Hf2Ti2N3 (space group C2/m, No. 12)
functional: the Boltzmann equation for a metal (r²SCAN, scaled by Ziman's formula, with PBEsol's spin-orbit correction)
Ziman resistivity ρe-ph at T = 77 K (r²SCAN plus SOC correction, if any): 3.34 μΩ-cm

Cu2HgSnTe4 (space group I-42m, No. 121)
functional: r²SCAN+rVV10
net spin moment: 0.0 μ_B/atom